Calculated properties

According to r2SCAN, MgNiRhIn (space group #216) has an atomic volume of 15.0 Å3/atom.
According to r2SCAN+rVV10, CdMnI4 (space group C2/m) has a max. atomic moment of 4.56 μB, a magnetisation μ_0M of 0.00 T and an energy change from FM to the most stable non-FM ordering of -3 meV per magnetic atom.
At the PBE level, CuCo2O4 spinel shows an enthalpy of formation of -0.95 eV per atom.
At the HSE06 level, LuOCl (space group R-3m) shows a computed band-gap energy of 6.09 eV.